DFT results

formula  symmetry  case  functional  remark  result  observed
Mg6S2Se3Te  P3m1  -  DFT-r2SCAN  -  D_calc 3.051 g cm⁻³; mean nearest-neighbour distance 2.529 Å; lattice parameter a 4.196 Å; lattice parameter c 20.50 Å; mean Mg-site bond distance (CN = 4) 2.571 Å  -
D022 VPd3  I4/mmm  -  DFT-PBEsol  not the ground state  D_calc 10.97 g cm⁻³; mean nearest-neighbour distance 2.697 Å; lattice parameter a 3.814 Å; lattice parameter c 7.704 Å; mean V-site bond distance (CN = 12) 2.706 Å  a = 3.847, c = 7.753 Å (D022)
Sn2C3  R3m  -  rVV10  -  D_calc 6.108 g cm⁻³; mean nearest-neighbour distance 1.923 Å; lattice parameter a 3.185 Å; lattice parameter c 50.76 Å; average distance from the Sn site to its first coordination shell 2.236 Å  -
ZnGa2S4  Aem2  -  DFT-PBE  -  D_calc 3.619 g cm⁻³; mean nearest-neighbour distance 2.310 Å; lattice parameter a 7.609 Å; b lattice parameter 7.595 Å; lattice parameter c 10.58 Å  ZnGa2S4 (defect chalcopyrite, I-4): density = 3.8 g/cm³ (structure assignment uncertain)
α-Fe2O3  R-3c  no spin  DFT-r2SCAN  -  D_calc 6.221 g cm⁻³  Fe2O3 (α, R-3c): density = 5.24 g/cm³ (mineral)
HfO2  P3221  -  DFT-PBEsol  doubtful  D_calc 4.802 g cm⁻³  HfO2 (phase not stated): density = 10.2 g/cm³
SnC  P63mc  -  DFT-PBE  -  D_calc 6.599 g cm⁻³; mean nearest-neighbour distance 2.202 Å; lattice parameter a 3.596 Å; lattice parameter c 23.50 Å; mean Sn-site bond distance (CN = 4) 2.202 Å  -
gamma-GeTe  Pnma  -  rev-vdW-DF2  -  D_calc 6.152 g cm⁻³; mean nearest-neighbour distance 2.908 Å; lattice parameter a 11.99 Å; b lattice parameter 4.228 Å; lattice parameter c 4.263 Å; mean Te-site bond distance (CN = 3) 2.920 Å  GeTe (R3m): density = 6.2 g/cm³ (approximate)
AsAuBiF  P3m1  -  PBE+D3(BJ)  doubtful: the cell's symmetry or starting geometry may have kept it from a lower structure  D_calc 8.656 g cm⁻³; mean nearest-neighbour distance 2.471 Å; lattice parameter a 4.260 Å; lattice parameter c 6.102 Å; mean As-site bond distance (CN = 4) 2.553 Å  -
cubic AlF3  -  +1.5% uniaxial strain along [001]  DFT-PBEsol  -  D_calc 2.934 g cm⁻³; mean nearest-neighbour distance 1.809 Å; shortest F nearest-neighbour distance 1.801 Å; maximum distance from F to its first-shell neighbors 1.831 Å; mean ε_trans -0.162 %  unstrained AlF3 (trigonal, R-3c): density = 3.1 g/cm³
cubic KNbO3  -  -  DFT-r2SCAN  -  D_calc 4.682 g cm⁻³; mean nearest-neighbour distance 2.164 Å; lattice parameter a 3.997 Å; mean K-site bond distance (CN = 12) 2.826 Å  density = 4.634 g/cm³ (cubic perovskite, calculated from crystal structure), a = 4.01 Å (perovskite)
Ge2Sc2Te5  P-3m1  P-3m1 order with 14% unlike pairs  rev-vdW-DF2  -  D_calc 5.632 g cm⁻³; mean nearest-neighbour distance 2.845 Å; lattice parameter a 4.101 Å; lattice parameter c 35.35 Å  -